DFT results

With ωB97X-D3(BJ), we obtain for gaseous SbI⁻ (doublet, anion of: antimony monoiodide) a distance between Sb and I of 2.764 Å.
Calculations on gaseous SbI2⁻ (triplet, anion of: antimony diiodide) with ωB97X-D3(BJ) (remark: a ground state's spin is unsure) yield a distance from central Sb to ligand I of 2.929 Å and a θ(I–Sb–I) of 180 degrees.
With ωB97X-D3(BJ), we obtain for gaseous SbI2⁺ (singlet, cation of: antimony diiodide) a distance from central Sb to ligand I of 2.568 Å and a θ(I–Sb–I) of 102 degrees.